DFT results

Calculations on orthorhombic BaCa3O4 (space group Cmmm) with r2SCAN yield a volume of 16 Å³ per atom.